formula, space group, system, method, remark, result
BaSrPb2Zn2N4, Amm2, -, DFT (r2SCAN), -, hole conductivity effective mass (directional harmonic mean) 0.285 m_e
AlN2Y, C2/m, -, DFT (LDA), -, hole conductivity effective mass (directional harmonic mean) 0.393 m_e
C6H8I4Hg2N2, P-1, -, rVV10, doubtful, hole conductivity effective mass (directional harmonic mean) 1.915 m_e
r-BN, R3m, -, vdW-DF-C09, -, hole conductivity effective mass (directional harmonic mean) 0.907 m_e
Sc2Se4Sn, R-3m, -, DFT (LDA), -, hole conductivity effective mass (directional harmonic mean) 0.564 m_e
Al4ZrGeS10, Amm2, -, AM05, -, hole conductivity effective mass (directional harmonic mean) 0.539 m_e
HfMg2N4Zr, P2/m, -, DFT (r2SCAN), -, hole conductivity effective mass (directional harmonic mean) 0.485 m_e
Ca4H6BrCl, C2/m, +3% uniaxial strain along [010], DFT (PBEsol), -, hole conductivity effective mass (directional harmonic mean) 0.209 m_e; E(ε) − E(0) 2.424 meV per atom; applied uniaxial stress (σ > 0 for tension) 2.123 GPa
F6GaH6InN2, Cm, -, DFT (PBEsol), doubtful, hole conductivity effective mass (directional harmonic mean) 4.281 m_e
CO2, R-3c, at p = 2 GPa, r2SCAN+D3(BJ), doubtful, hole conductivity effective mass (directional harmonic mean) 3.896 m_e
SSeW, P-6m2, (0001) in-plane biaxial strain of -0.5%, DFT (LDA), -, hole conductivity effective mass (directional harmonic mean) 0.774 m_e
C4H12Cl2CoN20, P4nc, -, r2SCAN+rVV10, doubtful, hole conductivity effective mass (directional harmonic mean) 1.438 m_e
O9Si4Sn, C2, at p = 6 GPa, r2SCAN+rVV10, -, hole conductivity effective mass (directional harmonic mean) 2.439 m_e
Cs2SnO2, P-1, on the lattice of Cs2PbO2, DFT (r2SCAN), -, hole conductivity effective mass (directional harmonic mean) 1.458 m_e
I6In2LaNa, R3, -, AM05, -, hole conductivity effective mass (directional harmonic mean) 1.302 m_e
SiSe2, Ibam, "+1.5% uniaxial strain along [100], other dimensions held", rev-vdW-DF2, doubtful: it relaxed to a cell whose proportions differ from the given one's by over 8%, hole conductivity effective mass (directional harmonic mean) 1.274 m_e; E(ε) − E(0) 0.150 meV per atom; applied uniaxial stress (σ > 0 for tension) 0.229 GPa
As2B5PSb2, I-4m2, -, rSCAN, -, hole conductivity effective mass (directional harmonic mean) 0.221 m_e
CaMgRb2Sb2, P-4m2, +1% axial strain along [001] at fixed cross-section, DFT (PBEsol), doubtful, hole conductivity effective mass (directional harmonic mean) 0.811 m_e
Pb2STe, I-42d, -, GLLB-SC, doubtful, hole conductivity effective mass (directional harmonic mean) 0.690 m_e
LaLuO3, P3m1, +1.6% biaxial strain in the (11-20) plane, DFT (r2SCAN), -, hole conductivity effective mass (directional harmonic mean) 1.234 m_e
C10H6Te2, P-1, -, rVV10, doubtful: the cell isn't fully relaxed, hole conductivity effective mass (directional harmonic mean) 1.509 m_e
Ag6PSbSe6, R3, -, DFT (PBEsol), -, hole conductivity effective mass (directional harmonic mean) 0.618 m_e
hexagonal LiO, P63/mmc, "-4.5% biaxial strain in the (10-10) plane, other dimensions held", DFT (r2SCAN), doubtful, hole conductivity effective mass (directional harmonic mean) 1.943 m_e
C6H4N2O4, P21/c, at p = 3 GPa, SCAN+rVV10, doubtful, hole conductivity effective mass (directional harmonic mean) 2.760 m_e
Sr3ZrTi2O9, P-3m1, -, TASK, doubtful, hole conductivity effective mass (directional harmonic mean) 1.653 m_e
Mg4O8SiSn, P3m1, +2% axial strain along [1-100] at fixed cross-section, DFT (r2SCAN), -, hole conductivity effective mass (directional harmonic mean) 3.497 m_e; E(ε) − E(0) 1.615 meV per atom; applied uniaxial stress (σ > 0 for tension) 2.606 GPa
C2F3N, P21/c, at p = 1.5 GPa, HSE06+D3(BJ), doubtful, hole conductivity effective mass (directional harmonic mean) 5.564 m_e
O8TiZr3, I-42m, (001) in-plane biaxial strain of +0.8%, HLE17, -, hole conductivity effective mass (directional harmonic mean) 1.916 m_e
As5B6Sb, Pm, -3% biaxial (100) strain at constant perpendicular cell length, DFT (r2SCAN), -, hole conductivity effective mass (directional harmonic mean) 0.229 m_e; E(ε) − E(0) 31.33 meV per atom; mean in-plane normal stress in the tension-positive convention -12.30 GPa
Mg3Pb2S4Se2Zn, P1, constrained to the Mg3ZnCd2S4Se2 lattice, AM05, -, hole conductivity effective mass (directional harmonic mean) 0.922 m_e
As2O7Si, P63/m, -, DFT (r2SCAN), -, hole conductivity effective mass (directional harmonic mean) 2.876 m_e
Cs2H5In, P4/mmm, "ε_[110] = +2%, uniaxial", TASK, -, hole conductivity effective mass (directional harmonic mean) 1.095 m_e